DFT results

Task: estimate the rev-vdW-DF2 result for Nb in place of one Pd atom 3.9 Å below the Pd(100) surface (remark: this method missed its lab check on pure metals).
Answer: E$_f$(Nb_Pd) with respect to solid Nb and Pd -2.87 eV

Task: estimate the r2SCAN result for Mo on Si's site at the C core of the 90° Shockley partial in SiC (space group F-43m) (Burgers vector 1/6⟨112⟩, line along ⟨110⟩, glide plane (111), core structure: glide set, with the double-period reconstruction, one defect per 12.3 Å of line).
Answer: nearest-neighbor distance of Mo in bulk, q = +1 1.99 Å, Löwdin atomic charge on Mo in the bulk (q = +1) 1.10 e and local magnetic moment of Mo in the bulk host, charge state +1 (Hirshfeld partitioning) 0.74 μ_B

Task: estimate the RPBE//rev-vdW-DF2 result for Al(CH$_3$CH(CH$_2$)CH$_3$)3Cl* → Al(CH$_3$CH(CH$_2$)CH$_3$)3* + Cl* on the Al-terminated NiAl(100) surface (remark: this method puts whole depositions too far uphill).
Answer: reaction energy at infinite separation of the adsorbed species -0.08 eV

Q: What does r2SCAN give for an In atom (bonded to 5 O; 3.89 Å from the defect) at an O vacancy (charge +2; the missing O was bonded to 2 In and 2 Zn; nearest metals Zn at 2.4 Å, In at 2.6 Å, Zn at 2.6 Å, In at 2.7 Å and In at 3.3 Å) in amorphous In-Ga-Zn-O (In:Ga:Zn = 5:1:3) (remark: such values missed their lab check, which had only other elements; a learned potential made the glass; includes a lasting rearrangement of the glass)?
A: The ¹¹⁵In NMR quadrupolar coupling parameter C_Q is -153 MHz and the asymmetry parameter η of the electric field gradient tensor is 0.51.

Q: What does r2SCAN give for a defect pair of a La atom occupying a Hf lattice site and a W atom occupying a Hf lattice site in ordered Hf$_{0.5}$Zr$_{0.5}$O$_2$ (space group Pc, no. 7) (chemically ordered alloy, most stable configuration at every charge state) (remark: not checked against measurements)?
A: The relaxation volume in charge state -1 with the Fermi level at the valence band maximum is 12.6 Å³ and the defect relaxation volume in charge state -1 at E$_F$ = E$_{CBM}$ is 10.5 Å³.

Q: What does optB88-vdW//rev-vdW-DF2 give for the reaction Ta((CH3)3CN)(N(CH3)2)(NH)* + H* → Ta((CH3)3CN)(NH)* + HN(CH3)2* on N-terminated ε-TaN(10-11) (remark: this method puts whole depositions too far uphill)?
A: The reaction energy at infinite separation of the adsorbed species is 1.18 eV.

Task: estimate the RPBE ΔSCF on r2SCAN+rVV10 geometries result for an O atom (bonded to C, and to Ru of the surface; one of 3 alike) of intact adsorbed Cr(CO)6 on bare (0001)-oriented ruthenium surface (surface concentration Γ = 0.99 nm⁻²) (remark: its lab check passed, but had no case like this; at best metastable, as a reacted form is lower).
Answer: O 1s BE (vs. E$_F$, one-point calibration to experiment) 530.84 eV

Task: estimate the DD-PBE0 + transition-state theory with r2SCAN prefactors result for the Cl_O defect in a-In-Ga-Zn-O with a cation ratio of In:Ga:Zn = 10:1:1 (mean across sites) (remark: a learned potential made the glass; not checked against measurements; a lower hop is often missed; one hop doesn't show how mobile it is).
Answer: log₁₀(k/s⁻¹) for the lowest-barrier Cl hop to another site, q = +1, 100 °C -8.9, log₁₀(k/s⁻¹) for the lowest-barrier Cl hop to another site, q = +1, 250 °C -2.5 and log₁₀(k/s⁻¹) for the lowest-barrier Cl hop to another site, q = +1, 400 °C 1.0

Task: estimate the RPBE//r2SCAN+rVV10 result for the reaction SiH2(NEt2)2 → SiH2(NEt2)* + NEt2* (dissociative adsorption) on bare β-Si3N4(0001) (1.50 nm² cell) (remark: not checked against measurements).
Answer: energy of reaction from the separated reactants to the product, minimized over the sites tried -2.00 eV

Q: What does r2SCAN+rVV10 give for a substrate-free HfO$_2$ film 6 cation layers thick, cut parallel to the (100) plane of the antipolar Pbca crystal (reference cell for hkl: 10.0 × 5.2 × 5.0 Å, O → NH substitutions per face: 2 per 26 Å²) (remark: not checked against measurements; the bare film is only metastable; sensitive to the arrangement of H)?
A: The change in ionization potential relative to the bare film (from the bulk VBM, averaged over both surfaces) is -1.64 eV.

Task: estimate the optB88-vdW//rev-vdW-DF2 result for the reaction Ni(iPr-amd)2* → Ni(CH3CH(CH3)NC(CH2)NCH(CH3)CH3)(iPr-amd)* + H* on Ni/Si-terminated NiSi(111) precovered with 3.9 CH3 per nm² (1.54 nm² cell, iPr-amd: N,N'-diisopropylacetamidinate) (remark: the same calculation in rev-vdW-DF2 missed its lab check on clean surfaces' barriers; an adsorbed state may be short-lived; the surface itself rearranges; the layer rearranges into a higher form than its reference, and a lower one may exist).
Answer: activation energy from the adsorbed reactant 1.63 eV

Q: What does rev-vdW-DF2 give for the Al(CH$_3$)$_3$* + NiCl$_2$* → Al(CH$_3$)$_3$Cl* + NiCl* step on the (10$\bar{1}$1) surface of Ni$_2$Al$_3$ with Al termination (remark: further bonds break past the saddle)?
A: The length of the breaking Ni-Cl bond in the transition state is 3.04 Å, the Al-Cl bond length in the transition state (forming bond) is 3.53 Å, the magnitude of the imaginary frequency at the transition state in the rigid-slab approximation is 70 1/cm, the net adsorbate charge at the transition state from Bader analysis is -3.37 e and the change in forward activation energy on including zero-point energy is 0.00 eV.

Q: What does HSE06 on r2SCAN geometries give for a Ga atom (bonded to 4 O at 1.79 to 1.88 Å) in Ga-Zn-O in the amorphous phase (Ga:Zn at. ratio 1:1) (quenched sample no. 7, free of defects) (remark: such values missed their lab check; a learned potential made the glass)?
A: The NQCC C_Q for Ga-71 is -19.5 MHz.

Task: estimate the ωB97M-V//ωB97X-D3(BJ) result for gaseous ScEt(NH2) (name: amido(ethyl)scandium) (remark: not checked against measurements).
Answer: adiabatic EA 0.69 eV

Task: estimate the rev-vdW-DF2 result for an ordered monolayer of the thiol C12H10S (R-SH → RS* + ½ H2, R = biphenyl-4-yl) on bare (110)-oriented RuAl surface (packing density 3.19 molecules/nm², 2 per supercell) (remark: not checked against measurements; r2SCAN+rVV10's magnetism here may be an artefact; a ring has leant over, and binds through its carbons).
Answer: energy change per molecule on reaction of the gas with the uncoated surface (negative if energy is released) -2.86 eV and reaction energy per unit area relative to the uncoated surface and gas-phase molecules (negative = favorable) -9.1 eV/nm²

Task: estimate the ωB97M-V//r2SCAN+rVV10 result for the reaction Ti(CH3COO)2* + CH3COOH(g) → Ti(CH3COO)3* + H* (on O) at a top Ti atom (originally bonded to 5 O) on bare anatase TiO$_2$(101) (lateral cell area of 1.55 nm²) (remark: not checked against measurements; a state may be metastable).
Answer: reaction energy ΔE for taking up the ligand -1.06 eV